Calculated properties

Pt7Ag6 in R-3m by DFT-r2SCAN → Drude plasma energy ħΩ_p 4.41 eV, rms band velocity at the Fermi level 5.28 ×10⁵ m/s, product of resistivity and mean free path 14.6 ×10⁻¹⁶ Ω m², lowest plasma frequency ω_p 2.40 eV, Drude plasma energy (maximum over directions) 5.13 eV, best-axis ρλ 11.1 ×10⁻¹⁶ Ω m²